Within r²SCAN+rVV10, the etch step (*Si)2(*SiH)SiH + H2O2(g) → (*Si)(*SiH)SiH(OH) + *Si(OH) (H2O2 breaking the Si-Si back bond; doped with As; As in place of a subsurface Si, two bonds from the site) on (100) silicon with a 2×1 dimer reconstruction and every dimer atom singly H-terminated (1.18 nm² cell) (remark: for very heavy doping, and the dopant's effect is uncertain by about 0.1 eV; other bonds change too) is found to have a Si-O bond length of the shorter new bond in the product structure of 1.68 Å and an equilibrium length of the longer new Si-O bond in the product of 1.82 Å.